Within TASK on r²SCAN+rVV10 geometries, a short-circuited Mo(110)/wurtzite Al0.67Sc0.33N(0001)/Mo(110) capacitor (8 cation planes thick, ordered alloy with zigzag chains of the rarer cation, bcc Mo strained to fit the film, abrupt single-domain model, with 1/3 N removed for each outermost cation at its top interface) (remark: not checked against measurements) is found to have an interface-averaged electron Schottky barrier in the up-polarized state minus that in the down-polarized state of -0.09 eV.